Computed values

hafnium oxide [#29], H–Sr defect pair (Hᵢ–Sr_Hf), charge 0, spin 1/2, about C1 symmetry, nucleus: Hf with 7 O at 2.01 to 2.32 Å, 2.09 Å from the atom with the most spin
functional: DD-PBE0 on HSE06 geometries
remark: this charge is never the stable one; the electron may be partly the host's own; the isotropic part lacks core polarization
¹⁷⁷Hf Fermi contact hyperfine interaction: -23.5 MHz
¹⁷⁷Hf anisotropic hyperfine parameter b (A∥ = a + 2b): -0.91 MHz